{"formula": "triclinic C5H11Cl2NO2PtS", "sg": "P1, triclinic", "xc": "r²SCAN+rVV10", "average electron effective mass [m_0]": 13.00}
{"formula": "cubic potassium lead hexanitronickelate(II)", "sg": "Fm-3, cubic", "xc": "r²SCAN+U", "average electron effective mass [m_0]": 6.00}